DFT results

Task: estimate the WC result for TiP-type ZrAs (biaxial ε_∥ = +1%, (0001) plane).
Answer: density of states within about 0.2 eV of the Fermi level 0.321 states/eV per atom, energy relative to the unstrained cell 2.238 meV/atom and mean in-plane stress, positive in tension 1.770 GPa

Q: What does DFT-PBEsol give for MoVC₂ (P-3m1, #164)?
A: The density of states within about 0.2 eV of the Fermi level is 0.717 states/eV per atom, the mean Fermi velocity is 3.127 10⁵ m/s, the Drude plasma energy (mean over directions) is 5.051 eV, the Drude plasma energy (in the basal plane) is 5.059 eV, the Drude plasma energy (along c) is 5.037 eV and the resistivity times mean free path, ρλ (mean over directions) is 7.262 10⁻¹⁶ Ω m².